Ti$_{2}$MoIr in Fm-3m by GGA-PBEsol => bulk modulus 227 GPa
zinc-blende CdSe in F-43m, -3% biaxial strain in the (110) plane by DFT-LDA => lowest optical phonon at the zone centre (negative if imaginary) 182.8 cm⁻¹
SrRhGe$_{2}$Si in I4mm by SevenNet-0 (machine-learned potential) => elastic constant C44 19.19 GPa, Poisson's ratio (Hill average) 0.409, longitudinal speed of sound in a polycrystal 4.311 km/s, transverse speed of sound in a polycrystal 1.690 km/s, elastic Debye temperature 210.7 K
ScRhNiCd in F-43m by r²SCAN+rVV10 => energy of formation -0.48 eV/atom
LaScS2 in P4/mmm by RPA@r²SCAN => energy of mixing from ScS and LaS in the Fm-3m structure 178.8 meV/atom
Nb$_{2}$WTiC$_{4}$ in P3m1 by GGA-PBEsol => energy of formation -0.21 eV/atom
SrPdAg$_{4}$ in F-43m by optB86b-vdW => calculated band gap 0.00 eV
La$_{4}$Cr$_{4}$SeS in C2/m by r2SCAN meta-GGA (remark: not the ground state; doubtful) => density 6.196 g/cm³, mean distance to the nearest neighbour 2.727 Å, lattice constant a 17.64 Å, lattice constant b 3.933 Å, lattice constant c 6.813 Å, β of the conventional cell 97.44 °